Simulation summary

With r²SCAN, we obtain for a Zn atom (bonded to 4 O at 1.89 to 2.09 Å) in melt-quenched amorphous InGaZnO₄ (quench rate 270 K/ps) (defect-free, melt-quenched sample 3) (remark: such values missed their lab check; a learned potential made the glass) a C_Q(⁶⁷Zn) of 21.3 MHz and an EFG tensor asymmetry of 0.57.